formula; system; theory; remark; quadrupole interaction constant C_Q of the ⁷¹Ga nucleus [MHz]
InGaZnO4 (amorphous, quench rate = 270 K/ps); "Ga atom (bonded to 4 O; 2.62 Å from the defect) at interstitial H (charge +1; as a hydroxyl; nearest metals Zn at 2.3 Å, In at 2.6 Å, Ga at 2.6 Å, Zn at 2.7 Å and In at 3.0 Å)"; LAK on r2SCAN geometries; "such values missed their lab check; a learned potential made the glass"; 19.5